Simulation summary

cubic BiNiIn in F-43m
functional: PET-OMAD-S (machine-learned potential)
remark: without LO-TO splitting
top optical phonon: 149 cm⁻¹

tetragonal InP₂O₄Br in P4/mmm
functional: PBEsol
remark: without LO-TO splitting
top optical phonon: 589 cm⁻¹

SbPTeSe2 in Cm, on the lattice of SbAsTeSe2
functional: r2SCAN+D3(BJ)
remark: without LO-TO splitting
top optical phonon: 351 cm⁻¹

cubic Al₂Pd in Fm-3m, under biaxial strain of +3.6% in the (001) plane
functional: PET-MAD-S 1.6 (machine-learned potential)
remark: without LO-TO splitting
top optical phonon: 304 cm⁻¹

orthorhombic CuRhTi₄ in Cmmm
functional: PBEsol
remark: without LO-TO splitting
top optical phonon: 318 cm⁻¹

tetragonal Ga₃Os in P4₂/mnm, under biaxial strain of -1.2% in the (001) plane
functional: PBEsol
remark: without LO-TO splitting
top optical phonon: 325 cm⁻¹

orthorhombic Sc₃Se₂S in Immm, -1% [001] uniaxial strain
functional: PBEsol
remark: without LO-TO splitting
top optical phonon: 373 cm⁻¹

tetragonal CdRh₅ in P4/mmm, +2.4% [110] uniaxial strain
functional: PET-OMAD-S (machine-learned potential)
remark: without LO-TO splitting
top optical phonon: 234 cm⁻¹

monoclinic ordered Hf₀.₂₅Zr₀.₇₅Al in Cm
functional: PET-OMAD-S (machine-learned potential)
remark: without LO-TO splitting
top optical phonon: 382 cm⁻¹

orthorhombic MoW₂NbC₄ in Cmm2
functional: PET-OMat-S (machine-learned potential)
remark: without LO-TO splitting
top optical phonon: 654 cm⁻¹

tetragonal GaMn₃, -1% [001] uniaxial strain
functional: r²SCAN
remark: without LO-TO splitting
top optical phonon: 257 cm⁻¹

monoclinic Sb₆S₃Se₂Te₄ in Cm, P = 4.5 GPa
functional: r2SCAN+D3(BJ)
remark: without LO-TO splitting
top optical phonon: 261 cm⁻¹